Simulation summary

When Cd5OTe4 (I-4m2) (-2.4% uniaxial deformation along [001]) is calculated with PBEsol, the CBM effective mass is 0.05 m_0.
We ran optB88-vdW on Mg2CdZn2Se5 (I-4m2) and found that its CBM effective mass is 0.14 m_0.
When CdGe2O2Cl2 (C2/m) is calculated with rev-vdW-DF2, the CBM effective mass is 0.57 m_0.
We ran HSE06+D3(BJ) on C16H11ClO (P1) (+1.5% uniaxial strain along [010]) (remark: doubtful: the cell may not be fully relaxed) and found that its CBM effective mass is 5.59 m_0.
We ran GFN1-xTB (tight binding) on GaB3N4 (Imm2) (remark: doubtful: it relaxed to a cell whose proportions differ from the given one's by over 8%) and found that its CBM effective mass is 1.14 m_0.
We ran rVV10 on CH7N7O4 (Pc) (remark: doubtful) and found that its CBM effective mass is 5.91 m_0.
We ran r2SCAN+D3(BJ)-ATM on AgSbS16F6 (C2/c) (at 2 GPa) (remark: doubtful) and found that its CBM effective mass is 1.61 m_0.
When MgZn2Cl6 (C2/m) (-2.25% (001) biaxial strain, out-of-plane dimension fixed) is calculated with vdW-DF-cx (remark: doubtful), the CBM effective mass is 0.45 m_0.
When Ca4Ti3O10 (I4/mmm) is calculated with mBEEF, the CBM effective mass is 0.67 m_0.
We ran rev-vdW-DF2 on Pb3Cl4Br2 (P-3m1) and found that its CBM effective mass is 0.43 m_0.
When Ba2CdO3 (I4/mmm) (on the lattice of Sr2CdO3) is calculated with LDA (remark: doubtful), the CBM effective mass is 0.55 m_0.
When Cd2Zn2SeTe3 (P-4m2) is calculated with PBEsol, the CBM effective mass is 0.06 m_0.
When RbAu2PSe4 (I222) (+0.75% biaxial strain parallel to (001)) is calculated with r2SCAN+SOC, the CBM effective mass is 0.75 m_0.
When rhombohedral Se (R-3) (at 4.5 GPa) is calculated with PBEsol+D3+SOC (remark: doubtful), the CBM effective mass is 0.23 m_0.
We ran rVV10 on C10H6S2 (P-1) and found that its CBM effective mass is 1.49 m_0.
When Cs2GaH4F (P4/mmm) is calculated with mTASK, the CBM effective mass is 0.53 m_0.
We ran PBEsol on YCO (C2/m) and found that its CBM effective mass is 0.78 m_0.
We ran r2SCAN on Hg3Zn4Te7 (R3m) (ordered, space group R3m, 43% unlike pairs) and found that its CBM effective mass is 0.05 m_0.
When CaTi2O5 (P-1) is calculated with r2SCAN (remark: doubtful), the CBM effective mass is 1.35 m_0.
We ran r2SCAN+D3(BJ) on C12H12N2Te2 (P-1) (remark: doubtful: the cell isn't fully relaxed) and found that its CBM effective mass is 1.23 m_0.
When Sc3InAlN5 (R3m) (at 6 GPa) is calculated with MS2, the CBM effective mass is 0.47 m_0.
When C14H26PdO6 (P-1) is calculated with HSE06 (remark: doubtful), the CBM effective mass is 3.45 m_0.
We ran r2SCAN on Sc2GeSe4 (C2/m) (remark: doubtful) and found that its CBM effective mass is 0.80 m_0.
We ran HSE06+D3 on C2H3As (Cmc21) (remark: doubtful) and found that its CBM effective mass is 1.46 m_0.
When C6F6 (P21/c) is calculated with rVV10, the CBM effective mass is 0.67 m_0.
When Tl2AgRhCl6 (Fm-3m) is calculated with PBEsol, the CBM effective mass is 0.41 m_0.
When K2Ti4O9 (C2/m) is calculated with r2SCAN+D3(BJ), the CBM effective mass is 2.53 m_0.
We ran rVV10 on C6H2Cl2O4 (P21/c) (+2% biaxial strain in the (001) plane) and found that its CBM effective mass is 4.16 m_0.
When Na4BaAs2 (R-3m) (+2% biaxial strain in the (10-10) plane) is calculated with HSE06, the CBM effective mass is 0.11 m_0.
When BaCaCdAs2 (Cmc21) is calculated with BLYP, the CBM effective mass is 0.12 m_0.
When SrSbS4 (P-1) (-1.5% biaxial strain parallel to (001)) is calculated with LDA, the CBM effective mass is 0.56 m_0.
We ran vdW-DF3-opt2 on C12H10Cl2CdN2O4 (P-1) and found that its CBM effective mass is 5.97 m_0.